- reaction Al(CH3)2* + CuI* → Al(CH3)2I* + Cu* on Al/Cu-terminated η2-CuAl(001) (axes b < c < a): rev-vdW-DF2 (remark: this method puts whole depositions too far uphill) reaction energy (each species adsorbed separately) 0.25 eV
- surface reaction CH2CHC_ads → CHCHC_ads + H_ads on single-crystal Ir(100): rev-vdW-DF2 (remark: not checked against measurements) reaction energy (each species adsorbed separately) -0.19 eV
- the reaction BH3* + I* → BH2* + HI* on Mo(321) precovered with 6.3 I per nm², 1.11 nm² cell: RPBE//rev-vdW-DF2 (remark: not checked against measurements; an adsorbed state may be short-lived) reaction energy (each species adsorbed separately) 1.37 eV
- the reaction SiHBr3* → SiBr3* + H* on Mo/Si-terminated tetragonal MoSi2(110): RPBE//rev-vdW-DF2 (remark: not checked against measurements) reaction energy (each species adsorbed separately) -0.11 eV